At the r2SCAN+rVV10 level, a free-standing (011) film of 4 cation layers cut from polar orthorhombic (Pca21) Hf0.5Zr0.5O2 (polar axis c, Hf and Zr in alternate planes, with 3 H2O taken up on each face and 1 × (H⁺ taken off on the positive face and H⁺ added on the negative face) per 37 Å² cell) (remark: not checked against measurements; the bare film is only metastable) shows a cumulative H2O adsorption energy per cell on the initially bare film (negative if energetically favoured) of -10.002 eV.

According to LDA on r2SCAN+rVV10 geometries, a substrate-free ZrO2 film 6 cation layers thick, cut parallel to the (100) plane of the antipolar Pbca crystal (hkl in the 10.1 × 5.3 × 5.1 Å cell setting, NH-for-O substitution at 2 per 27 Å² on each face) (remark: not checked against measurements; the bare film is only metastable) has an E(products) − E(reactants) per O replaced by NH when the bare slab reacts with NH3 and liberates H2O of 0.776 eV.

According to r2SCAN on r2SCAN+rVV10 geometries, a freestanding (010)-oriented HfO2 thin film 4 cation layers thick, cut from the ferroelectric orthorhombic Pca2_1 phase (P ∥ c, 2 H2O(ads) per face, 26 Å² cell) (remark: the same calculation in r2SCAN+rVV10 missed its lab check; the bare film is only metastable) has an energy of adsorption on the initially bare film, per H2O (negative when energetically favoured) of -1.849 eV.